tetragonal SrCaCoMoO6 [P42/m, no. 84] / r2SCAN / mean atomic volume 11.9 Å³/atom